r2SCAN+rVV10 predicts that the initially clean α-Al₂O₃(11̄02) surface after adsorption of 1.6 HF molecules per nm² (1.22 nm² surface cell) has a Q_Bader (mean) of added F bound to 1 Al of -0.88 e and a d_F-Al (avg.), added F bound to 1 Al of 1.718 Å. HSE06 ΔSCF on r2SCAN+rVV10 geometries predicts that a C atom (in C6H19AlN3; bonded to 3 H and N; one of 6 alike) of reacted Al(NMe2)3 (turned into C6H19AlN3 (with H from the slab, on Hf and O)) on OH-terminated amorphous HfO₂ (6.7 OH nm⁻²) (0.84 nm⁻² coverage) (remark: its lab check passed, but had no case like this; one small patch, and a learned potential made the glass; other products may be lower) has a C 1s binding energy (referenced to the vacuum level of the adsorbate-free surface, calibrated to one measured line) of 291.00 eV. harmonic transition-state theory on rev-vdW-DF2 gives Si₂H₆(ads) → SiH₃SiH₂(ads) + H(ads) on Ru(101̄5) at a Si precoverage of 5.9 nm⁻² (surface cell area 1.35 nm²) (remark: this method missed its lab check on clean surfaces' barriers) a log10 of the reactive sticking coefficient at 300 °C of 0.0. CCSD(T) with measured sublimation enthalpies and rev-vdW-DF2's formation energy of the solid gives the reaction Ti(N(CH3)2)4(g) + 3/2 SiH3Cl(g) → TiSi(s) + 1/2 SiHCl3(g) + 4 CH3NCH2(g) + 4 H2(g) a ΔH_298K for the reaction of 4.05 eV. HSE06 on r2SCAN geometries gives a Zn atom (bonded to 4 O; 2.43 Å from the defect) at an O vacancy (charge 0; the missing O was bonded to 4 Zn; nearest metals Zn at 1.5 Å, Zn at 1.5 Å, Zn at 1.9 Å, Zn at 2.4 Å and Zn at 3.4 Å) in amorphous Ga-Zn-O with Ga:Zn = 1:5 (remark: such values missed their lab check; a learned potential made the glass) a ⁶⁷Zn C_Q of 33.5 MHz. r2SCAN on r2SCAN+rVV10 geometries gives a Cl atom (in Cl4Ta; bonded to Ta) of the adsorbed product of the step TaCl5 → TaCl4* + Cl* on uncovered (111) face of rhodium (1.01 nm⁻² coverage) (remark: the product may have lower forms) a Cl Bader charge (ground state) of -0.55 e, a Bader charge on core-ionised Cl, counting the hole's positive charge of 0.04 e and a number of electrons gained by the adsorbate on core-hole formation from Bader analysis, which overestimates the charge transfer of 0.76. DD-PBE0 on HSE06 geometries gives antisite C on the Si sublattice adjacent to substitutional vanadium on the Si site in 4H-silicon carbide (4H polytype, charge -1, spin 1, on the quasi-cubic site of Si and the quasi-cubic site of Si, about C1 symmetry, nucleus: V with 4 C at 2.01 to 2.05 Å, part of the defect and with the most spin) (remark: transition-metal guests' couplings missed their lab check; the orbital term is left out, and may be large) an isotropic ⁵¹V hyperfine coupling constant of -62.9 MHz and a ⁵¹V anisotropic hyperfine coupling constant b (A_∥ = A_iso + 2b) of 7.17 MHz. r2SCAN meta-GGA predicts that Si3Ge (P-4m2) with N on 0.694% of the Si sites (2.5×10²⁰ cm⁻³) (ordered alloy, periodic array of neutral dopants, site beside 4 Si, at the undoped r2SCAN lattice, a competing form, site symmetry -42m) (remark: not checked against measurements) has an energy relative to the preferred form with site symmetry m of 0.33 eV, a ⟨d_NN⟩ around N of 2.037 Å and a deviation of the nitrogen position from the ideal site of 0.00 Å. harmonic transition-state theory on r2SCAN+rVV10//rev-vdW-DF2 gives the reaction HfNF3* → HfNF2* + F* on Hf/N-terminated HfN(100) (remark: the same calculation in rev-vdW-DF2 missed its lab check on barriers) a log10 of the rate constant of the forward reaction in s⁻¹ at 200 °C of -1.5, a log10 of the rate constant of the forward reaction in s⁻¹ at 300 °C of 1.0, a log10 of the rate constant of the forward reaction in s⁻¹ at 400 °C of 2.8 and a log10 of the reverse rate constant in s⁻¹ at 300 °C, per site at unit coverages of 6.7. DD-RSH-CAM predicts that a Na_Ge center in Ge4 S1 Se3 (#2) (ordered alloy, 2i site coordinated by 1 S and 2 Se, mean distance 2.53 Å) has a Na–S nearest-neighbour bond length for charge -1 of 2.79 Å and a magnitude of the Na displacement from its lattice site for defect charge -1 of 0.32 Å. HSE06 hybrid DFT gives a Cu_Ge center in germanium (Ge) (atoms exchanged with reservoirs of the pure elements) (remark: an unsure finite-size correction; not checked against measurements) a defect formation energy of the 0 charge state for E_F at the valence band edge of 1.92 eV. HSE06 hybrid DFT predicts that a Rh_Sc center in cubic scandium oxide (site 8a, first coordination shell 6 × O, average site–O distance 2.12 Å) has a ZPL energy for hole capture by the -1 charge state of 4.05 eV, a reorganization energy for hole capture by the q = -1 defect of 1.59 eV, a mean phonon energy ħω for hole capture at q = -1 of 56 meV, a Huang–Rhys factor (lower bound) for hole capture in the -1 charge state of 28.2, a classical barrier ΔE_b for non-radiative hole capture in the -1 charge state of 0.95 eV and a PL band maximum ħω_max for radiative capture of a VBM hole in charge state -1 of 2.46 eV. r2SCAN+rVV10 predicts that the band of the in-plane vibration of H bonded to three Ir (mixed with the rock of CH2 bonded to two Ir; the higher in wavenumber of 2 such; one mode per cell) at the reacting site after the step Me* → CH2* + H* (earlier: Me is adsorbed alone) on uncovered (111) face of iridium (cell area 1.0 nm²) (remark: not checked against measurements; other bonds also changed, which the equation doesn't show; the product may have lower forms) has a surface-normal component of the infrared intensity per cell of 0.3 km/mol. PBE0-D3(BJ)/SMD//B3LYP-D4 predicts that water-induced Si–O bond scission in aqueous Si(OSiH₃)₂(OH)-OH (a molecular model of SiO₂) (associative route in pure H₂O, 3 explicit waters in addition to the reactants) (remark: this method missed its lab check) has an overall free-energy barrier ΔG‡ (25 °C, largest climb from the reactants or any earlier minimum) of 85.6 kJ mol⁻¹ and a log10 of the per-bond transition state theory rate in s⁻¹ at 25 °C in pure H2O of -2.2. RPBE//r2SCAN+rVV10 gives the etch step *Ga + *OH + HBr(g) → *Ga-Br + H2O(g) (HBr turning OH into H2O; once the site has reacted with 1 HBr) on β-Ga₂O₃(010) surface without terminating groups (1.37 nm² surface cell) (remark: not checked against measurements; a barrierless path may exist; a higher saddle may lie on the way; includes a rearrangement after desorption; the barrier may be largely the molecule's release from another site; the surface is metastable, as it has a lower form) an overall energy barrier (largest increase from any state to a subsequent one, including desorption) of 0.64 eV. r2SCAN on r2SCAN+rVV10 geometries gives a surface O atom (bonded to Si, and to Al of the adsorbate; 0.5 Å below the adsorbate-free surface's top heavy atom) beside the adsorbed product of the step O-H* + AlMe3 → O-AlMe2* + CH4 on dried amorphous SiO₂ surface with strained, exposed Si and a free OH density of 1.4 nm⁻² (0.69 nm⁻² coverage) (remark: one small patch, and a learned potential made the glass; the surface is metastable, as it has a lower form; the product may have lower forms) an O Bader charge (ground state) of -1.62 e and a Bader charge on core-ionised O, counting the hole's positive charge of -0.89 e. r2SCAN+rVV10 predicts that the reaction Si-O + CH3OH → Si-OCH3 + H-O of one molecule with one Si-O bond in amorphous organosilicate dielectric (SiCOH) containing one -CH3 group per silicon atom (simulated as Si₂₂C₂₂O₃₃H₆₆) (bare site, d(Si–O) = 1.63 Å at one site picked for a low product energy, attacked Si coordination 4 O, leaving O coordination 2 Si, ∠ to bond 128°) (remark: the glass is a bond-switching model) has a partial charge of the attacked silicon from Bader analysis of 3.26 e and a leaving O Bader charge of -1.64 e. harmonic transition-state theory on rev-vdW-DF2 gives the reaction Ta((CH3)3CN)(N(CH3)2)3(NH)* → Ta((CH3)3CN)(N(CH3)2)2(NH)* + N(CH3)2* on N-terminated ε-TaN(10-11) (remark: this method missed its lab check on barriers) a log10 of the rate constant of the forward reaction in s⁻¹ at 200 °C of 4.9, a log10 of the rate constant of the forward reaction in s⁻¹ at 300 °C of 6.3, a log10 of the rate constant of the forward reaction in s⁻¹ at 400 °C of 7.2 and a log10 of the reverse rate constant in s⁻¹ at 300 °C, per site at unit coverages of -7.8. rev-vdW-DF2 predicts that a SiH₂Cl₂ adsorbate on Si-terminated TaSi₂(101̄2) bearing 15.7 F atoms nm⁻² (surface cell area 1.53 nm²) (remark: the surface itself rearranges; the layer rearranges into a lower form than its reference; it may split as it lands; the search may have missed a lower arrangement of the layer; may include a further rebuilding of the surface) has an adsorbate net charge from Bader charge analysis of 0.03 e, a ΔΦ_ads of 0.09 eV and a highest harmonic wavenumber of the adsorbate of 2219 cm⁻¹. r2SCAN+rVV10 predicts that rock salt GaN with Li on 8.33% of the cation sites and Si on 16.7% of the cation sites (stress-free, one quasi-random Ga36Si8Li4N48 cell) has an effective coordination of N atoms of 5.3 and an average bond length l_av of N of 2.044 Å. PBEsol on HSE06 geometries gives Au on Al's site in wurtzite AlN (P63mc) (charge 0, spin 1, about C1 symmetry, nucleus: Al with 4 N at 1.87 to 1.89 Å, 3.22 Å from the atom with the most spin) an e²qQ/h of ²⁷Al of -2.64 MHz and a net spin within the atom's Voronoi cell of 0.007 electrons. r2SCAN+rVV10 on r2SCAN geometries predicts that interstitial Ag in amorphous Zn₂SiO₄ (net charge +1, mean of the cells) (remark: not checked against measurements; a learned potential made the glass) has an E_m for migration 10 Å away from the lowest-energy site of 1.73 eV. r2SCAN meta-GGA gives Ta migration by the interstitial mechanism in cubic Y2O3 (Ia-3) (path: the lowest for long-range travel, charge +2) (remark: a change of spin could lower the barrier; not checked against measurements) a migration barrier of 2.40 eV and a migration volume (positive if pressure raises the barrier) of 0.6 Å^3. PBEsol on r2SCAN geometries gives vacancy-mediated Ni diffusion in vanadium nitride (VN) (#187) (on the V sublattice, in a pair with one V vacancy) (remark: not checked against measurements) a binding energy of the solute–vacancy pair (positive values mean binding) of 0.30 eV.